First-principles data

ordered Ba0.5Ca0.5I2 [P2/m, #10] by HSE06 -> calculated band gap 4.21 eV
trihafnium tetranitride [R-3m, #166] by r²SCAN shifted to the HSE06 gap -> refractive index at 589 nm (across c) 3.07, refractive index at 589 nm (along c) 2.86
Ti4Ni5Zn [P4/mmm] by r²SCAN -> energy of formation -0.34 eV/atom
RbLiNbBr6 (rubidium lithium niobium bromide) [P-31c, #163] by r²SCAN+rVV10 shifted to the HSE06 gap -> calculated onset above band gap 0.01 eV, onset of direct absorption at 10 per μm 1.65 eV, direct absorption at 589 nm 0.00 per μm, efficiency of an ideal solar cell 0.5 μm thick by direct absorption 10.4 %
In4GeSe4 [Pa-3, #205] by r²SCAN+rVV10 -> nearest neighbours (In–Se) 2.60 Å, nearest neighbours (In–Ge) 2.63 Å
ScHfWO6 (scandium hafnium tungsten oxide) [P4_2nm, #102] by r²SCAN+U -> quadrupole coupling size (Hf) 1710 MHz, highest NQR line (Hf) 362 MHz, field gradient Vzz (W) -11.7 ×10²¹ V/m², field gradient's asymmetry (W) 0.70
Sc-Ni-Au-Zn compound Sc3NiAu2Zn3 [P-62m, #189] by r²SCAN -> states at Fermi level with spin-orbit coupling 0.71 per eV per atom
HfZrPdZn [P4mm] by r²SCAN -> field gradient Vzz (Zn) 0.55 ×10²¹ V/m², field gradient's asymmetry (Zn) 0.37, quadrupole coupling size (Zn) 1.62 MHz, highest NQR line (Zn) 0.474 MHz